DFT results

Calculations on ZnSnO2 (Pca21) (carriers: electrons) with HSE06 with spin-orbit coupling where it matters, over all directions yield an effective mass of electrons of 0.74 m_e.